Task: estimate the PBEsol result for the ordered Mg0.4Zn0.6S(11-20) surface (R3m, rhombohedral) (3.9 Å thick).
Answer: specific surface energy 0.45 J/m2

Q: What does PW91 give for the (100) surface of SnSb (P4/mmm) (12.4 Å film) (remark: doubtful: it includes the strain energy of another functional's geometry)?
A: The specific surface energy is 0.37 J/m2.

Task: estimate the PBEsol result for the Cu3Ti-type Cu3Sn(100) surface (4.3 Å thick).
Answer: specific surface energy 1.09 J/m2

Q: What does optB88-vdW give for the epsilon-tantalum nitride(10-10) surface (P-62m, hexagonal) (15.0 Å thick) (remark: doubtful: it includes the strain energy of another functional's geometry)?
A: The specific surface energy is 3.66 J/m2.

Q: What does LDA give for the (110) surface of MnZn (Pm-3m) (4.2 Å film) (remark: doubtful: it includes the strain energy of another functional's geometry)?
A: The specific surface energy is 2.07 J/m2.

Q: What does PET-OMat-S (machine-learned potential) give for the BPC2(110) surface (P222_1, orthorhombic) (14.3 Å thick)?
A: The specific surface energy is 1.67 J/m2.

Task: estimate the PBEsol result for the (10-10) surface of PbCdTe2 (R-3m) (3.9 Å film) (remark: doubtful: it includes the strain energy of another functional's geometry).
Answer: specific surface energy 0.40 J/m2

Q: What does LDA give for the silica(100) surface (I4_1/amd, tetragonal) (7.0 Å thick) (remark: doubtful: it includes the strain energy of another functional's geometry)?
A: The specific surface energy is 1.58 J/m2.
Experimentally, SiO2 (phase not stated) has a mean surface energy of 0.307 J/m² (silica).

Task: estimate the PBEsol result for the sodium lutetium sulfide(11-20) surface (R-3m, rhombohedral) (7.7 Å thick).
Answer: specific surface energy 0.88 J/m2

Task: estimate the PBE+D3(BJ) result for the Li3Al2(0001) surface (R-3m, rhombohedral) (14.1 Å thick) (remark: doubtful: it includes the strain energy of another functional's geometry).
Answer: specific surface energy 2.18 J/m2

Q: What does optB88-vdW give for the (100) surface of Zn5S2Se2Te (Imm2) (4.0 Å film) (remark: doubtful: it includes the strain energy of another functional's geometry)?
A: The specific surface energy is 0.41 J/m2.

Q: What does SevenNet-0 (machine-learned potential) give for the hafnium silicate(010) surface (Cmmm, orthorhombic) (16.3 Å thick)?
A: The specific surface energy is 1.18 J/m2.

Q: What does PET-OMAD-S (machine-learned potential) give for the dhcp aluminum(0001) surface (7.1 Å thick)?
A: The specific surface energy is 0.97 J/m2.
Experiment gives Al (Fm-3m) a mean surface energy of 1.1 J/m² (300 K, approximate).

Q: What does PBE give for the β-NaFeO2-type zinc germanium nitride(100) surface (8.3 Å thick)?
A: The specific surface energy is 1.50 J/m2.

Task: estimate the SevenNet-l3i5 (machine-learned potential) result for the ordered Sc0.6In0.4N(110) surface (I4/mmm, tetragonal) (9.1 Å thick).
Answer: specific surface energy 0.84 J/m2

Q: What does LAK give for the Cd5S2SeTe2(11-20) surface (R3m, rhombohedral) (4.3 Å thick) (remark: doubtful: it includes the strain energy of another functional's geometry)?
A: The specific surface energy is 0.26 J/m2.